Simulation summary

At the r2SCAN+rVV10 level, Cl1 O3 S1 Tb1 [Pnma] shows a shear modulus G of 20 GPa and a Young's modulus of 54 GPa.
According to r2SCAN, C4 Ti2 V3 [C2/m] has a shear modulus G of 159 GPa and a Young's modulus of 389 GPa.
According to r2SCAN, As4 Ca1 Pd6 [P-6m2] has a shear modulus G of 29 GPa and a Young's modulus of 82 GPa.
At the r2SCAN level, TiIrO4 [Cmmm] shows a shear modulus G of 105 GPa and a Young's modulus of 279 GPa.
Experimentally, TiAl3 (tI8, I4/mmm) has a shear modulus of 93 GPa (polycrystal, average of single-crystal constants). Experimentally, TiAl3 (I4/mmm) has a Young's modulus of 215 GPa. According to r2SCAN, cubic TiAl3 has a shear modulus G of 79 GPa and a Young's modulus of 192 GPa.
At the PBEsol level, chalcopyrite CdSiAs2 [I-42d] shows a shear modulus G of 32 GPa and a Young's modulus of 84 GPa.
At the r2SCAN level, Li3Al2 [R-3m] shows a shear modulus G of 38 GPa and a Young's modulus of 86 GPa.
According to PBEsol, VIn17Al18P36 [Pm] has a shear modulus G of 37 GPa and a Young's modulus of 96 GPa.